Simulation summary

r2SCAN predicts that AlB2-type ytterbium diboride has a largest atomic moment of 0.39 μB, a magnetisation of 0.00 T, a size of the spin polarisation at Fermi level of 0.0 % and a lead of parallel spins over the best other order of -1 meV per magnetic atom. r2SCAN gives ScMnC2 (P63/mmc) (no spin) a bulk modulus of 224 GPa. r2SCAN+rVV10 predicts that monoclinic LiO<sub>2</sub>Sb (C2/c, no. 15) has a formation energy of -1.72 eV/atom. the RPA on formation and cohesion (on PBEsol's orbitals) gives 3R-ZrCl2 (R3m) a cohesive energy by the RPA of 4.54 eV per atom. HSE06 gives tetragonal AgC<sub>2</sub>K<sub>2</sub>N<sub>2</sub> (I4/mmm, no. 139) a calculated band gap of 0.00 eV. r2SCAN predicts that tetragonal MnNiP (P4/nmm, no. 129) has a largest atomic moment of 3.39 μB, a magnetisation of 0.00 T, a size of the spin polarisation at Fermi level of 0.0 % and a lead of parallel spins over the best other order of -180 meV per magnetic atom. derived from the RPA on formation and cohesion (on PBEsol's orbitals) predicts that trigonal Ba<sub>2</sub>LaNbO<sub>9</sub>Sc<sub>2</sub> (P-3m1, no. 164) has a formation energy per O atom by the RPA of -5.72 eV. r2SCAN predicts that orthorhombic GeLi<sub>5</sub>N<sub>3</sub> (C222<sub>1</sub>, no. 20) has a calculated band gap of 3.28 eV. r2SCAN gives orthorhombic AlF<sub>7</sub>LuRb (Cmcm, no. 63) a formation energy of -3.85 eV/atom. optB86b-vdW predicts that triclinic Br<sub>2</sub>PdSe<sub>6</sub> (P-1, no. 2) has a volume of 26.2 Å³/atom. r2SCAN+U+rVV10 gives V3HBr5 (Cmcm) a formation energy of -0.91 eV/atom. PBE predicts that hexagonal lithium borocarbide (LiBC) (P6<sub>3</sub>/mmc, no. 194) has a formation energy of -0.38 eV/atom. r2SCAN predicts that cubic Cu<sub>5</sub>Lu has a volume of 13.7 Å³/atom. PBE predicts that tetragonal C<sub>2</sub>LuMn<sub>2</sub>Th (P4<sub>2</sub>22, no. 93) has a density of 9.09 g/cm³, an energy above competing phases of 97 meV/atom, a cohesive energy of 5.84 eV/atom and a states at Fermi level of 0.48 per eV per atom. PBE gives monoclinic AgGaSSe (Cc, no. 9) a formation energy of -0.48 eV/atom. r2SCAN gives monoclinic CaFeO<sub>6</sub>Si<sub>2</sub> (C2/c, no. 15) a density of 3.67 g/cm³ and a cohesive energy of 6.11 eV/atom. Experimentally, it has a density of 3.56 g/cm³ (hedenbergite, monoclinic). r2SCAN predicts that rhombohedral BaIPSr (R3m, no. 160) has an electronic permittivity by r2SCAN of 5.17. r2SCAN+rVV10 predicts that orthorhombic C<sub>2</sub>FeGd (Amm2, no. 38) has a formation energy of -0.26 eV/atom. HSE06 predicts that orthorhombic Li<sub>2</sub>N<sub>2</sub>Si (Ibam, no. 72) has a formation energy of -0.91 eV/atom. HSE06 gives orthorhombic BaC<sub>2</sub>O<sub>6</sub>Pb (Pmn2<sub>1</sub>, no. 31) a calculated band gap of 5.46 eV. PBE predicts that orthorhombic titanium disulphide (TiS<sub>2</sub>) (Pnma, no. 62) has a formation energy of -1.02 eV/atom. Experiment gives TiS2 (P-3m1) a formation enthalpy of -407.1 kJ/mol (298 K). r2SCAN gives BaZnSi (I41md) a density of 4.81 g/cm³, an energy above competing phases of 92 meV/atom, a cohesive energy of 3.10 eV/atom and a states at Fermi level of 0.13 per eV per atom. r2SCAN+U gives Li3NiFe2F12 (I41md) a largest atomic moment of 4.04 μB, a magnetisation of 0.06 T and a lead of parallel spins over the best other order of -30 meV per magnetic atom. HSE06 predicts that tetragonal Hg<sub>2</sub>O<sub>4</sub>Si (I4<sub>1</sub>/a, no. 88) has a volume of 18.4 Å³/atom. HSE06+D3 predicts that orthorhombic CsCuSe (Cmcm, no. 63) has a calculated band gap of 2.69 eV. r2SCAN predicts that orthorhombic CeIr<sub>4</sub>PtSi<sub>2</sub> (Immm, no. 71) has a largest atomic moment of 0.34 μB, a magnetisation of 0.02 T, a size of the spin polarisation at Fermi level of 0.0 % and a lead of parallel spins over the best other order of 1 meV per magnetic atom. r2SCAN+U gives cubic O<sub>4</sub>W<sub>2</sub>Zn (Fd-3m, no. 227) a net magnetic moment of 0.00 μB/atom. r2SCAN predicts that rhombohedral Ni<sub>9</sub>Ta<sub>2</sub>Y (R-3m, no. 166) has a shear modulus of 92 GPa and a Young's modulus of 240 GPa. r2SCAN gives orthorhombic CaFe<sub>2</sub>Se<sub>4</sub> (Cmmm, no. 65) a volume of 25.9 Å³/atom. r2SCAN predicts that CaAu4Zn2 (I4/mmm) has a shear modulus of 21 GPa and a Young's modulus of 60 GPa. PBE predicts that orthorhombic BaZn (Cmcm, no. 63) has a formation energy of -0.18 eV/atom. r2SCAN predicts that monoclinic Cu<sub>2</sub>MgO<sub>4</sub> (C2/m, no. 12) has a formation energy of -1.24 eV/atom.